DFT results

Q: What does r2SCAN meta-GGA give for B4 magnesium oxide (+1.6% uniaxial strain along [0001])?
A: The lowest zone-center optical phonon frequency (negative if imaginary) is 189.3 cm-1.

Q: What does DFT-LDA give for hexagonal ordered Si₀.₅Ge₀.₅ [P6̄m2, #187] (-1.5% biaxial strain in the (10-10) plane, other dimensions held)?
A: The lowest zone-center optical phonon frequency (negative if imaginary) is 65.36 cm-1.

Task: estimate the r2SCAN meta-GGA result for NiAs-type nickel(II) telluride (+0.5% biaxial strain in the (0001) plane).
Answer: lowest zone-center optical phonon frequency (negative if imaginary) 88.63 cm-1

Task: estimate the PBE+D3 result for cubic Sb2 Si1 [Pa3̄, #205].
Answer: lowest zone-center optical phonon frequency (negative if imaginary) 56.82 cm-1

Task: estimate the GGA-PBEsol result for MgIn2S4 [Fd-3m].
Answer: lowest zone-center optical phonon frequency (negative if imaginary) 47.39 cm-1, one-third of the trace of the high-frequency dielectric tensor 6.301, n_avg (long-wavelength limit, mean over directions) 2.510 and ne − no 0.000

Q: What does PET-OMat-S (machine-learned potential) give for trigonal C1 Ge1 Pb1 Sn1 [P3m1, #156]?
A: The lowest zone-center optical phonon frequency (negative if imaginary) is 36.59 cm-1.

Task: estimate the GGA-PBEsol result for orthorhombic ordered Ga₀.₅Al₀.₅P [Pmn2₁, #31] (-1.5% biaxial strain in the (001) plane).
Answer: lowest zone-center optical phonon frequency (negative if imaginary) 90.24 cm-1, one-third of the trace of the high-frequency dielectric tensor 9.360 and n_avg (long-wavelength limit, mean over directions) 3.059

Task: estimate the WC result for tetragonal Ni-Ru compound NiRu [P4/mmm, #123].
Answer: lowest zone-center optical phonon frequency (negative if imaginary) 183.1 cm-1

Task: estimate the GGA-PBEsol result for WZ aluminum arsenide (on the lattice of GaAs).
Answer: lowest zone-center optical phonon frequency (negative if imaginary) 66.02 cm-1

Q: What does GGA-PBEsol give for CaTiO3 [R3m] (remark: doubtful)?
A: The lowest zone-center optical phonon frequency (negative if imaginary) is 18.37 cm-1.

Q: What does GGA-PBEsol give for rock-salt scandium nitride (+2.4% uniaxial strain along [110])?
A: The lowest zone-center optical phonon frequency (negative if imaginary) is 263.2 cm-1.

Q: What does PET-OMAD-S (machine-learned potential) give for trigonal ordered Ga₀.₅Al₀.₅Sb [P3m1, #156]?
A: The lowest zone-center optical phonon frequency (negative if imaginary) is 43.51 cm-1.

Q: What does PET-OMat-S (machine-learned potential) give for rhombohedral cobalt tin antimonide CoSnSb₂ [R3m, #160]?
A: The lowest zone-center optical phonon frequency (negative if imaginary) is 29.85 cm-1.

Task: estimate the MACE-MPA-0 (machine-learned potential) result for orthorhombic Co-Rh-Cu-Al compound CoRh₂CuAl₈ [Cmmm, #65].
Answer: lowest zone-center optical phonon frequency (negative if imaginary) -59.65 cm-1

Task: estimate the PET-OMat-S (machine-learned potential) result for Heusler Co₂VSi.
Answer: lowest zone-center optical phonon frequency (negative if imaginary) 193.0 cm-1

Q: What does PET-OMAD-S (machine-learned potential) give for wurtzite InP [P63mc]?
A: The lowest zone-center optical phonon frequency (negative if imaginary) is 52.06 cm-1.

Q: What does SevenNet-0+D3(BJ) (machine-learned potential) give for monoclinic barium lanthanum niobium oxide Ba₂LaNbO₆ [C2/m, #12]?
A: The lowest zone-center optical phonon frequency (negative if imaginary) is 60.74 cm-1.

Task: estimate the PET-OMat-S (machine-learned potential) result for a two-dimensional crystal of MoSe₂ (molybdenum diselenide).
Answer: lowest zone-center optical phonon frequency (negative if imaginary) 162.1 cm-1

Task: estimate the r2SCAN meta-GGA result for Cd3MgZn2O6 [P31m] (+1% uniaxial strain along [11-20]).
Answer: lowest zone-center optical phonon frequency (negative if imaginary) 71.82 cm-1

Task: estimate the PBE+U result for tetragonal barium titanate (remark: doubtful).
Answer: lowest zone-center optical phonon frequency (negative if imaginary) 123.0 cm-1

Task: estimate the PBE+D3 result for RbC8 [P6/mmm].
Answer: lowest zone-center optical phonon frequency (negative if imaginary) 52.84 cm-1

Q: What does PET-OMat-S (machine-learned potential) give for a two-dimensional crystal of Ca1 H2 O2?
A: The lowest zone-center optical phonon frequency (negative if imaginary) is 237.2 cm-1.

Task: estimate the GGA-PBEsol result for a sheet of TaS2 (+1.6% biaxial strain in its plane).
Answer: lowest zone-center optical phonon frequency (negative if imaginary) 217.9 cm-1

Q: What does SevenNet-0 (machine-learned potential) give for orthorhombic calcium magnesium titanium oxide CaMgTi₂O₆ [Imm2, #44]?
A: The lowest zone-center optical phonon frequency (negative if imaginary) is -159.5 cm-1.